Simulation summary

DFT-r2SCAN run on Mg3Cu2Zn2P4(0001) slab [P-3m1], Zn termination above P finished: surface energy γ = 0.57 J m-2
DFT-HSE06 run on hexagonal dipotassium hexafluoromanganate(10-10) slab, a half layer of K termination above F, from the bulk band edges finished: ionisation energy = 9.01 eV